DFT results

With r²SCAN, we obtain for an O atom (bonded to 1 In, 1 Ga and 1 Zn; 2.69 Å from the defect) at an O vacancy holding one H (charge +1; as H on metal; the missing O was bonded to 2 In, 1 Ga and 1 Zn; nearest metals Ga at 1.7 Å, Zn at 2.0 Å, In at 2.6 Å, In at 2.9 Å and Ga at 3.2 Å) in low-density amorphous InGaZnO4 (5.53 g/cm³) (remark: such values missed their lab check; a learned potential made the glass) a quadrupole coupling C_Q of ¹⁷O of 5.60 MHz and a field-gradient asymmetry η of 0.89.